Calculations on the etch step *Al + *OH + HCl(g) → *Al-Cl + H2O(g) (HCl turning OH into H2O) on hydroxylated α-Al2O3(1-102) with 4.1 terminal and 4.1 bridging OH per nm² (1.22 nm² slab model) with HSE06-D3(BJ)//r²SCAN+rVV10 (remark: not checked against measurements; a better way to the gas may need less; no saddle was found) yield an overall activation energy (maximum energy rise from any state to any later state, desorption included) of 1.58 eV.